Simulation summary

r2SCAN predicts that CaSr2Ba (space group #123) has a volume of 55 Å³/atom.